| formula | symmetry | system | method | isotropic ¹⁴N hyperfine coupling a [MHz] | axial ¹⁴N hyperfine coupling b (A∥ = a + 2b) [MHz] | quadrupole coupling eQVzz/h of ¹⁴N [MHz] | field-gradient asymmetry η | net spin on the atom (in its Voronoi cell) [electrons] | net s spin on the atom (in its PAW sphere) [electrons] |
|---|---|---|---|---|---|---|---|---|---|
| beta-Si₃N₄ | P6₃/m | interstitial silicon (Siᵢ), charge +3, spin 1/2, about Cs symmetry, nucleus: N with 3 Si at 1.74 Å, 3.36 Å from the atom with the most spin | HSE06 | 2.89 | 1.79 | -2.14 | 0.12 | 0.038 | 0.001 |